crystal & system & functional & remark & surface stress along the 5.06 Å cell edge (tensile positive) [N/m] & τ⊥ (surface stress normal to the 5.06 Å cell edge, tension positive) [N/m] & absolute shear surface stress along the 5.06 Å lattice vector [N/m] \\
\hline
vacuum-separated Hf0.5Zr0.5O2 (100) slab containing 6 cation planes and constructed from the antipolar orthorhombic structure (space group Pbca) & indexed on a 10.0 × 5.2 × 5.1 Å cell, Hf and Zr in alternate planes, with 4 H2O taken up on each face per 27 Å² cell & r2SCAN+rVV10 & not checked against measurements & -2.71 & -2.22 & 0.00 \\
a free-standing (100) film of 6 cation layers cut from polar orthorhombic (Pca21) ZrO2 & polar axis c, with 1 H2O taken up on each face per 26 Å² cell & r2SCAN+rVV10 & not checked against measurements & -0.85 & -0.89 & 1.63 \\